Task: estimate the r2SCAN meta-GGA result for In2Ga2As3Sb (P3m1) (+1% biaxial strain parallel to (0001), zero out-of-plane strain).
Answer: lowest Γ-point phonon frequency excluding acoustic modes (imaginary reported as negative) 31.76 1/cm

Task: estimate the DFT (PBEsol) result for InGa2AlO6 (R-3) (biaxially strained by +0.75% in the (0001) plane).
Answer: lowest Γ-point phonon frequency excluding acoustic modes (imaginary reported as negative) 113.4 1/cm, mean high-frequency relative permittivity 4.139, isotropically averaged refractive index n(λ → ∞) 2.034 and birefringence n∥ − n⊥ relative to the optic axis -0.180

Task: estimate the rVV10 result for Zr3PtSe8 (P-3m1) (under 6 GPa).
Answer: lowest Γ-point phonon frequency excluding acoustic modes (imaginary reported as negative) 29.30 1/cm

Task: estimate the MACE-MPA-0 (machine-learned potential) result for Sc4SnN2Se (P-6m2).
Answer: lowest Γ-point phonon frequency excluding acoustic modes (imaginary reported as negative) 69.60 1/cm

Q: What does r2SCAN meta-GGA give for hexagonal Fe3Sn (biaxially strained by -1.2% in the (0001) plane)?
A: The lowest Γ-point phonon frequency excluding acoustic modes (imaginary reported as negative) is 107.2 1/cm.

Q: What does DFT (PBEsol) give for magnesium tetraphosphide (P21/c)?
A: The lowest Γ-point phonon frequency excluding acoustic modes (imaginary reported as negative) is 122.6 1/cm, the mean κ_lat (T = 300 K) is 7.474 W m⁻¹ K⁻¹ and the average lattice thermal conductivity of the isotopically pure crystal at room temperature is 7.539 W m⁻¹ K⁻¹.

Q: What does r2SCAN meta-GGA give for Zr2AlN (R-3m) (cell parameters taken from Zr2InN)?
A: The lowest Γ-point phonon frequency excluding acoustic modes (imaginary reported as negative) is 123.1 1/cm.

Task: estimate the DFT (PBEsol) result for InAl2NAs2 (P3m1) (biaxially strained by -0.5% in the (0001) plane).
Answer: lowest Γ-point phonon frequency excluding acoustic modes (imaginary reported as negative) 51.41 1/cm